{"formula": "La2Pd4CuSn3", "sg": "P-4m2", "xc": "DFT (r2SCAN)", "lightness (L*)": 76, "a* coordinate in CIELAB color space": -6, "b* value": 11, "C*": 12}
{"formula": "Ba2Pd6InP", "sg": "R-3m", "xc": "DFT (r2SCAN)", "lightness (L*)": 76, "a* coordinate in CIELAB color space": -2, "b* value": -1, "C*": 2}
{"formula": "MnCo2Zn", "sg": "Imm2", "xc": "DFT (r2SCAN)", "lightness (L*)": 74, "a* coordinate in CIELAB color space": 4, "b* value": -2, "C*": 5}
{"formula": "Sr₃Cu₄Au₂", "sg": "C2/m, monoclinic", "xc": "DFT (r2SCAN)", "lightness (L*)": 75, "a* coordinate in CIELAB color space": 3, "b* value": 0.00, "C*": 3}
{"formula": "Ca₂CuSi", "sg": "Amm2, orthorhombic", "xc": "DFT (r2SCAN)", "lightness (L*)": 73, "a* coordinate in CIELAB color space": 0.00, "b* value": 9, "C*": 9}
{"formula": "CaHfRh", "sg": "P4/nmm, tetragonal", "xc": "DFT (r2SCAN)", "lightness (L*)": 74, "a* coordinate in CIELAB color space": 10, "b* value": 8, "C*": 13}
{"formula": "Y₄Pt₃Zn", "sg": "Imm2, orthorhombic", "xc": "DFT (r2SCAN)", "lightness (L*)": 75, "a* coordinate in CIELAB color space": 9, "b* value": 4, "C*": 10}
{"formula": "ordered Hf₀.₈Zr₀.₂C", "sg": "I4/m, tetragonal", "xc": "DFT (r2SCAN)", "lightness (L*)": 71, "a* coordinate in CIELAB color space": 1, "b* value": 4, "C*": 4}